First-principles data

crystal  space group  method  remark  formation energy [eV per atom]  measured
AcZn2PN4  I-42m  r2SCAN  -  -0.8  -
rhombohedral Cd2AlBiO6  R3  PBEsol  -  -1.5  -
Sr3GaO  Pm-3m  MACE-MPA-0 (machine-learned potential)  -  -1.3  -
trigonal Pt3In2Cu  P-3m1  r2SCAN  -  -0.2  -
trigonal Hf3TiP4  P3m1  MACE-MPA-0 (machine-learned potential)  -  -1.3  -
Mn3PtN antiperovskite  -  r2SCAN+rVV10  not the ground state  -0.7  -
rhombohedral Ba4CaS5  R-3m  PBEsol  -  -2.1  -
AuInBi  P63mc  HSE06  -  -0.1  -
Y2TaNbO8  P2  r2SCAN+rVV10  doubtful: it includes the strain energy of another functional's geometry  -3.6  -
rhombohedral Rb2K2BeAs2  R-3m  LDA  -  -0.4  -
tetragonal ZrCu2Ga  P4/mmm  BEEF-vdW  doubtful: it includes the strain energy of another functional's geometry  -0.2  -
LaGaOSeS  P21/m  r2SCAN+D3(BJ)-ATM  -  -2.1  -
orthorhombic Ca2CdBi2  Cmc21  PBEsol  -  -0.7  -
cubic gallium orthoarsenate  F-43m  r2SCAN  -  -1.5  GaAsO4 (P3121): formation enthalpy = -240.6 kcal/mol (298 K)
rhombohedral Ga7NAs6  R3  r2SCAN  -  -0.4  -
hexagonal Ti6InSb2  P-62m  vdW-DF-C09  doubtful: it includes the strain energy of another functional's geometry  -0.3  -
rhombohedral BaRh2As  R-3m  r2SCAN+rVV10  -  -0.6  -
tetragonal Ag2AlBS4  I-4  LDA  doubtful: it includes the strain energy of another functional's geometry  -0.6  -
tetragonal LaCuAlSi2  I-4m2  PBEsol  -  -0.5  -
orthorhombic InGa2Zn  Pmmm  PBEsol  -  0.1  -
hexagonal CrAl2  P6/mmm  r2SCAN  -  0.1  -
rhombohedral CdZn4S5  R3m  r2SCAN  -  -0.9  -
hexagonal BaZnOSe  P63mc  MACE-MPA-0+D3(BJ) (machine-learned potential)  -  -1.9  -
Ca2CrO4  I4/mmm  PBEsol  -  -2.7  -